Computed values

1. Al4NP2Sb (P1): DFT (r2SCAN) E_form -0.51 eV per atom
2. Ni₆Cu₂Sn₄BiSb (P1, #1): DFT-PBEsol E_form -0.12 eV per atom
3. KNaNb₂O₆ (sodium potassium niobate) (Cm, #8): WC (remark: doubtful: it includes the strain energy of another functional's geometry) E_form -2.60 eV per atom
4. Co₅PtCu (I4mm, #107): BEEF-vdW (remark: doubtful: it includes the strain energy of another functional's geometry) E_form 0.08 eV per atom
5. BaSrScNbO6 (R3): LAK E_form -3.42 eV per atom
6. MoWIr₄Al₂ (P4/mmm, #123): DFT-PBEsol E_form -0.63 eV per atom
7. Co5Pd2 (C2/m): PET-OMat-S (machine-learned potential) E_form 0.06 eV per atom
8. PbSn4Te5 (R-3m): DFT-PBEsol E_form -0.31 eV per atom
9. ordered Mg₀.₂₅Zn₀.₇₅Po (P4̄3m, #215): LAK (remark: doubtful: it includes the strain energy of another functional's geometry) E_form -0.42 eV per atom
10. Sc₂RuNi (Fm3̄m, #225): DFT (r2SCAN) E_form -0.59 eV per atom
11. AlGaSe3 (Pmm2): DFT (LDA) (remark: doubtful: it includes the strain energy of another functional's geometry) E_form -0.66 eV per atom
12. FeCoIn (I4mm, #107): DFT (r2SCAN) E_form 0.08 eV per atom
13. Sc₂H₂FBr₃ (P3m1, #156): rev-vdW-DF2 E_form -1.82 eV per atom
14. Hf₂ZrN₂ (R3m, #160): LAK (remark: doubtful: it includes the strain energy of another functional's geometry) E_form -1.55 eV per atom
15. TaPd₂Cu (P4/mmm, #123): PET-OMat-S (machine-learned potential) E_form -0.27 eV per atom
16. TiHg (P4/nmm): RPA@PBEsol (remark: doubtful: it includes the strain energy of another functional's geometry) E_form -0.07 eV per atom